Calculations on a Ga vacancy near the interface of amorphous SiO2 on amorphous InGaZnO4 (model 2) (depth in a-InGaZnO4 = 2.4 Å, relative to interface 1) with DFT-HSE06 (remark: one site in one model; the glass itself may hold the carrier; the defect moves or rebonds away from this site; includes a wider rearrangement of the stack; this method missed its lab check) yield a (+1/-1) charge transition level above the VBM of amorphous InGaZnO4 of 1.89 eV and a (-1/-3) charge transition level above the VBM of amorphous InGaZnO4 of 1.92 eV.